HSE06 run on wurtzite AlN [P63mc], Mg on Al's site next to Y on Al's site, charge 0, spin 1/2, about Cs symmetry, nucleus: N with 4 Al at 1.85 to 1.91 Å, 2.8 Å from the atom with the most spin, mean of 2 alike finished: principal component of A(¹⁴N) with the smallest absolute value = -0.21 MHz, nitrogen-14 hyperfine interaction tensor eigenvalue with the middle absolute value = -0.22 MHz, largest-magnitude principal value of the ¹⁴N hyperfine tensor = 7.68 MHz, core-polarization contribution to the ¹⁴N isotropic hyperfine coupling constant = -2.48 MHz
r²SCAN+rVV10 run on H-terminated 4H-SiC(0001) with one H per surface Si, reaction Si-H* + SiH3(NiPr2) → Si-SiH3* + HNiPr2 (ligand exchange on a hydrogen-ended surface), 0.98 nm² cell (remark: on the hexagonally stacked one of this polytype's two terraces) finished: length of the new Si-Si bond in the product = 2.39 Å
CCSD(T)//ωB97X-D3(BJ) run on protonolysis reaction RuCl2(CO)3(g) + N2H4(g) → Ru(NH2NH)Cl(CO)3(g) + HCl(g) (remark: the same calculation in ωB97M-V missed its lab check on activation energies; its basis overbinds saddles with such heavy atoms, so the barrier is probably too low) finished: enthalpy of the singlet transition state for step 2 of 2 relative to the separated reactants at 298 K = -68.4 kJ/mol
HSE06 run on non-crystalline Al2O3 layer over a non-crystalline SiO2 underlayer, Si atom (bonded to 3 O at 1.60 to 1.62 Å and 1 Si at 2.37 Å; 1.3 Å from the defect's centre; 4.1 Å into the amorphous SiO2 from the interface) at an O vacancy (charge 0; 3.1 Å into the amorphous SiO2 from the interface) in a stack (remark: one small model of the interface) finished: silicon partial atomic charge (IAO scheme, ground state) = 1.45 e
optB88-vdW//rev-vdW-DF2 run on loss of one Cl atom from adsorbed SiCl2 to the Co/Si-terminated CoSi2(110) surface, leaving SiCl* and Cl* (remark: not checked against measurements) finished: reaction energy with each species adsorbed separately = -0.32 eV
harmonic transition-state theory on RPBE//rev-vdW-DF2 run on CH3CH(CH3)NC(CH2)NCH(CH3)CH3* → CH3CH(CH3)NC(CH2)NC(CH3)CH3* + H* step on a η2-CuAl(001) slab with Al/Cu termination, Miller indices referred to axes b < c < a finished: log10 k_fwd (s⁻¹) at 200 °C = 1.2, log10 k_fwd (s⁻¹) at 300 °C = 3.4, log10 k_fwd (s⁻¹) at 400 °C = 4.9, log10 of the reverse rate coefficient in s⁻¹ per surface site at 300 °C, for unit coverages of the reacting species = 7.8
r²SCAN on HSE06 geometries run on m-hafnia, Te on the O site, charge -1, spin 1/2, on the O site with 3 Hf at a mean 2.08 Å, about C1 symmetry, nucleus: Hf with 7 O at 2.04 to 2.28 Å, 3.03 Å from the atom with the most spin finished: ∫(ρ↑ − ρ↓) dV over the atom's Voronoi cell = 0.171 electrons
HSE06 on r²SCAN geometries run on amorphous indium gallium oxide with an atomic In:Ga ratio of 1:5, O atom (bonded to 1 In and 2 Ga; to 1 In and 3 Ga without the defect; 2.04 Å from the defect) at interstitial H (charge -1; as a hydroxyl; nearest metals Ga at 2.4 Å, Ga at 2.6 Å, Ga at 2.7 Å, Ga at 2.7 Å and Ga at 2.8 Å) (remark: such values missed their lab check; a learned potential made the glass; metals trap two of the electrons, and in HSE06 such forms are almost never as stable as charge +1) finished: C_Q(¹⁷O) = 4.03 MHz
r²SCAN with a full core hole run on underdense amorphous InGaZnO4 of density 4.75 g/cm³, O atom (neighbours Zn at 1.98 Å (which has 4 O), In at 2.10 Å (4 O), Zn at 2.11 Å (4 O), In at 2.17 Å (5 O); 2.49 Å from the defect) at an O vacancy (charge +2; the missing O was bonded to 1 In, 1 Ga and 1 Zn; nearest metals Ga at 2.1 Å, In at 2.5 Å, Zn at 2.5 Å, In at 3.3 Å and Ga at 3.4 Å), 1 eV broadening, energy scale calibrated to ZnO's measured peak (remark: such values missed their lab check; a learned potential made the glass) finished: O K-edge absorption onset at a cross section of 0.25 Mb = 531.66 eV, intensity-weighted mean energy of the O K-edge absorption (528–548 eV) = 538.43 eV, X-ray absorption peak energy E_p (O K edge, 1st of 3 peaks) = 533.9 eV, energy position of oxygen K-edge XANES peak 2 of 3 = 538.9 eV, energy of the 3rd of 3 peaks in the O K-edge XAS spectrum = 543.5 eV
PBEsol at r²SCAN's lattice run on monoclinic zirconium dioxide, C on the O site paired with Ti on the Zr site, charge +4, at a 3-fold site of O, C1 symmetry, local vibrational mode: the 2nd highest of 2, mainly a stretch of O-C (remark: its lab check passed, but had no case like this; the structure may be metastable in r2SCAN) finished: harmonic wavenumber ν̃ = 1276 cm^-1
r2SCAN run on amorphous indium zinc oxide with an atomic In:Zn ratio of 1:3, O atom (bonded to 1 In and 2 Zn; to 2 In and 2 Zn without the defect; 1.84 Å from the defect) at interstitial H (charge +1; as a hydroxyl; nearest metals Zn at 2.4 Å, Zn at 2.4 Å, Zn at 2.6 Å, Zn at 2.6 Å and In at 2.6 Å) (remark: such values missed their lab check; a learned potential made the glass) finished: C_Q(¹⁷O) = 3.20 MHz, EFG asymmetry parameter η = 0.68
r²SCAN+rVV10 run on hydroxylated α-cristobalite SiO2(101) (single silanols, 4.9 OH/nm²), band of the Si-O stretch of OH bonded to Si (mixed with the motion of the slab's own bonds; the higher in wavenumber of 2 such; 2 modes per cell) at the reacting site after the step O-SiMe3* + AlMe3 → O-AlMe2* + SiMe4 (earlier: SiMe3(NMe2) binds at O-H and loses NMe2 as HNMe2), 1.6 nm² cell (remark: such values missed their lab check in r2SCAN+rVV10; the product may have lower forms) finished: harmonic vibrational frequency of the band's lowest mode = 965 cm^-1, harmonic vibrational frequency of the band's highest mode = 983 cm^-1
HSE06 run on near-interface O interstitial at Al2O3 on GaN(0001), 3.8 Å into the amorphous Al2O3 from interface 1, the Ga face, (0001), of GaN against Al2O3, bonded to 2 Al + 1 O at charge 0, bonded to 3 Al at charge -2 (remark: one site in one model; a metastable level; this method missed its lab check; includes rebonding) finished: optical (vertical) defect level for charge -1 → -2, referenced to the valence band edge of GaN = 3.38 eV, relaxation energy after the vertical transition from charge -1 to -2 = 2.50 eV, 1D configuration coordinate offset ΔQ, charge states -1/-2 = 5.5 amu^½ Å
PBEsol run on Sb at the Σ9 symmetric tilt boundary with GB plane (221) and tilt axis [1-10] in bcc Mo, one solute atom per 0.89 nm² (remark: the same calculation in r2SCAN missed its lab check) finished: E_seg at the most favorable segregation site, relative to a substitutional site in bulk Mo (negative if bound) = -1.11 eV
rev-vdW-DF2 run on CH3CNCH3 adspecies on the Al termination of Ni2Al3(10-11) (remark: this method missed its lab check) finished: reaction energy to form it from the gases CH4, NH3 and H2 = 1.62 eV
r2SCAN run on substitutionally Al-doped MgZnO2 (Pmc21), Al_Zn on 3.12% of the Zn sites, 6.6×10²⁰ cm⁻³, ordered alloy, periodic array of neutral dopants, at the undoped r2SCAN lattice, site symmetry m (remark: not checked against measurements) finished: average bond length around Al = 1.794 angstrom, distance from Al to its closest neighboring atom = 1.790 angstrom, maximum Al–ligand bond length = 1.797 angstrom, displacement of the Al atom from its ideal lattice site = 0.00 angstrom, average first-nearest-neighbor (1NN) distance at the host site prior to substitution = 1.982 angstrom
r²SCAN + T-matrix and Boltzmann transport run on zinc blende aluminum antimonide, Zr on the Al site, charge +1, no free-carrier scattering, 1e20 defects/cm³ (remark: this method missed its lab check on dopants that give free carriers; the defect's scattering is probably a little low) finished: phonon thermal conductivity degradation (T = 300 K) = 65 %, additional thermal resistivity at 300 K = 29 m K/kW
HSE06 run on carbon substituting for oxygen together with added fluorine near the amorphous HfO2/amorphous InGaZnO4 interface, 0.9 Å into the amorphous InGaZnO4 from interface 1 (remark: one site in one model; not checked against measurements) finished: energy gain on capture of a free F atom (positive if bound) without change of the charge state -1 = 4.51 eV
r²SCAN on HSE06 geometries run on diamond cubic silicon [Fd-3m], Al substitutional paired with an Au substitutional, charge 0, spin 1, about C3v symmetry, nucleus: Au with 3 Si at 2.42 Å and 1 Al at 2.56 Å, part of the defect and with the most spin (remark: the ground state is unsure) finished: ∫(ρ↑ − ρ↓) dV over the atom's Voronoi cell = 0.287 electrons
r²SCAN+rVV10 on rescaled rev-vdW-DF2 geometries run on atomic P on the Ru(10-11) surface, 1.5 P atoms/nm², most stable site (remark: the same calculation in rev-vdW-DF2 missed its lab check on pure metals) finished: adsorption energy for PH3(g) + * → P* + 3/2 H2(g) (negative if exothermic) = -3.10 eV
DD-r²SCAN run on magnesium oxide (MgO) [Fm-3m], N on the O site paired with Ti on the Mg site, in its lowest form at each charge (remark: not checked against measurements) finished: ΔV_rel (q = -1, E_F = E_V) = 8.5 Å3, ΔV_rel (q = -1, E_F = E_C) = -1.9 Å3
r2SCAN run on Al3YN4 [Cm], Rh on the Al site, an ordered alloy, on the 2a site with 4 N neighbours at a mean 1.95 Å (remark: this charge state isn't settled) finished: Bader charge of the Rh atom in charge state 0 = 0.79 e, Bader charge of the Rh atom in charge state -1 = 0.61 e, Bader charge of the Rh atom in charge state -2 = 0.24 e
HISS run on beta-silicon nitride, C on the Si site paired with Ti on the Si site, net spin 1 μB at charge -1 and 0 μB at charge -2, in a metastable form at charge -2 (remark: it has rearranged away from the named sites; a lower electronic state was found; one vibration describes it poorly; such values missed their lab check) finished: electron–phonon coupling strength (Huang–Rhys factor) in charge state -1, from the geometry of charge state -2 = 60, effective phonon energy at charge -1, -1/-2 configuration coordinate = 36 meV, electron–phonon coupling strength (Huang–Rhys factor) in charge state -2, from the geometry of charge state -1 = 39, effective phonon energy at charge -2, -1/-2 configuration coordinate = 38 meV, photoluminescence linewidth at 0 K for recombination of a valence-band hole with the defect in charge state -2 = 0.58 eV
r2SCAN run on C-type scandia, Ga on the Sc site paired with a Sc vacancy defect, in the lowest form on its migration path (remark: a rival form or path lies close; not checked against measurements) finished: minimum principal component of the elastic dipole tensor, charge state -3, Fermi level at the valence band maximum (positive for expansion) = 3.9 eV, elastic dipole P_mid (intermediate eigenvalue, positive for outward expansion of the crystal), charge -3, E_F = VBM = 4.3 eV, largest eigenvalue of the defect force-dipole tensor at charge -3, with the Fermi level at the valence band edge (positive when the defect expands the lattice) = 9.9 eV
HSE06 run on hafnon (hafnium silicate), La on the Hf site paired with H in an interstitial position, charge +1, spin 1/2, about C1 symmetry, nucleus: Hf with 8 O at 2.03 to 2.30 Å, 2.08 Å from the atom with the most spin (remark: the defect's images may have set the spin's place) finished: ∫(ρ↑ − ρ↓) dV over the atom's Voronoi cell = -0.013 electrons, atomic p spin population ρ_p (PAW sphere) = -0.001 electrons, d-projected spin magnetization within the atom's PAW sphere = -0.012 electrons
ωB97M-V//ωB97X-D3(BJ) run on protonolysis reaction Pt(CH2CHCH2)2(g) + HI(g) → Pt(CH2CHCH2)I(g) + CH3CHCH2(g) (remark: this method missed its lab check on transition metals' reaction enthalpies) finished: ΔH of reaction at 298 K = -49.7 kJ/mol, reaction Gibbs free energy (T = 100 °C, p = 1 bar) = -69.1 kJ/mol, reaction Gibbs free energy (T = 200 °C, p = 1 bar) = -73.6 kJ/mol, reaction Gibbs free energy (T = 300 °C, p = 1 bar) = -77.7 kJ/mol, reaction Gibbs free energy (T = 400 °C, p = 1 bar) = -81.5 kJ/mol
r²SCAN molecular dynamics run on Si0.5Ge0.5(100)-(2×1), with one Cl on each dimer atom, one impact of a neutral 35 eV Ar atom, incident along the normal, aimed at a point 0.1 Å from the highest Si atom, on a line that passes 0.64 Å from Cl 1.9 Å above the top and 0.10 Å from Si at the top, slab at 0 K (remark: not checked against measurements; the slab is thin for this impact; one trajectory, not a mean) finished: number of the slab's bonds left broken between the atoms that remain, after relaxing = 2, count of newly formed bonds among the remaining slab atoms after relaxation = 3
HSE06 on r²SCAN geometries run on amorphous indium gallium oxide with an atomic In:Ga ratio of 3:1, O atom (bonded to 2 In and 1 Ga; 2.34 Å from the defect) at interstitial H (charge -1; as H on metal; nearest metals Ga at 1.6 Å, Ga at 2.9 Å, In at 2.9 Å, In at 3.0 Å and Ga at 3.2 Å) (remark: such values missed their lab check; a learned potential made the glass; usually not the lowest form at this charge) finished: C_Q(¹⁷O) = 6.50 MHz
RPBE on r²SCAN geometries run on palladium silicide (Pd2Si) [P-62m], Be in solid solution, rich limits set by the pure elements or spontaneous vacancies, ignoring other compounds (remark: the same calculation in r2SCAN missed its lab check; this route is in doubt) finished: activation energy for Pd-vacancy-mediated diffusion at equilibrium under Pd-rich conditions, referenced to the most stable site = 4.54 eV, activation energy for Pd-vacancy-mediated diffusion at equilibrium under Si-rich conditions, referenced to the most stable site = 1.38 eV
ωB97M-V/SMD//B3LYP-D4 run on aqueous oxidation of the Si-Si bond of SiH(OSiH3)(SiH3)-SiH3 (a cluster model of silicon's native oxide) by H2SO5, 3 further explicit waters, etchant at 1 mol/L, its parts already together, multistep oxidation (remark: this method missed its lab check) finished: Gibbs free energy of activation ΔG‡ at 25 °C for the greatest climb from the reactants or any previously reached minimum = 108.9 kJ/mol, log10 of the per-bond transition state theory rate in s⁻¹ at 25 °C with 1 M preformed etchant complex = -6.3
r2SCAN run on amorphous Ga-Zn oxide (Ga:Zn = 1:1), O atom (neighbours Ga at 1.80 Å (which has 4 O), Ga at 1.84 Å (4 O), Zn at 2.30 Å (3 O); 3.47 Å from the defect) at an O vacancy holding one H (charge -1; as H on metal; the missing O was bonded to 1 Ga and 3 Zn; nearest metals Zn at 1.7 Å, Ga at 1.7 Å, Zn at 1.8 Å, Zn at 2.1 Å and Zn at 3.7 Å) (remark: not checked against measurements; a learned potential made the glass; it may ionize in a larger cell; metals trap two of the electrons; without the cell's charged background, about 0.2 eV higher per unit of positive charge; with the core hole its sign may differ) finished: initial-state contribution to the O 1s binding energy shift from the average over O atoms in the defect-free film = -0.22 eV, O 1s BE shift (initial state only, same atom, defective minus pristine) = -0.56 eV
r²SCAN+rVV10//rev-vdW-DF2 run on AlBr2Cl* → AlBrCl* + Br* on D0₂₃-ZrAl3(110), Al-terminated (remark: the same calculation in rev-vdW-DF2 missed its lab check) finished: activation energy from the adsorbed reactant = 0.06 eV, TS energy vs. gas-phase reactant = -2.34 eV